DFT results

PBEsol gives Bi substituting for Sn (Bi<sub>Sn</sub>) in a sheet of HfZrSnS<sub>6</sub> (1 out of 4) an E<sub>vac</sub> − E<sub>F</sub> of 6.6 eV.
r2SCAN gives the (100) surface of PdGa3 (Cmcm) (6.8 Å film) an E<sub>vac</sub> − E<sub>F</sub> of 4.2 eV.
PBEsol gives a MoZn<sub>3</sub>(0001) slab (P6<sub>3</sub>/mmc) (15.5 Å slab) an E<sub>vac</sub> − E<sub>F</sub> of 4.5 eV.
v2-sregTM predicts that a ScZrPSe(11-20) slab (R3m) (3.7 Å slab) has an E<sub>vac</sub> − E<sub>F</sub> of 4.0 eV.